Computed values

ordered Mg0.25Hg0.75Se in R3m by r²SCAN0 -> calculated minimum vertical band gap 1.153 eV
Sn2PtS6 in C2/m by rev-vdW-DF2 -> calculated minimum vertical band gap 1.410 eV
C26H8I2F14N2O4 in P-1 by HISS+SOC -> calculated minimum vertical band gap 2.585 eV
PbHg2Zn2Se5 in R3m by MS0 (remark: doubtful: the gap is so narrow that the bands may be crossed or inverted) -> calculated minimum vertical band gap 0.063 eV
InSiTe3 in P-31m, (0001)-plane biaxial strain: +0.5% by LDA -> calculated minimum vertical band gap 0.621 eV
Ba3ZnP2O in P4/mmm, pressure: 4.5 GPa by HSE06 -> calculated minimum vertical band gap 1.023 eV, hole conductivity effective mass (directional harmonic mean) 0.328 m_e
Y2Sc3GaN6 in Pm by evGW@r²SCAN -> calculated minimum vertical band gap 1.235 eV
Pb5Sn2Se7 in Immm, ordered Immm structure with 48% unlike-atom pairs by HSE06 -> calculated minimum vertical band gap 0.357 eV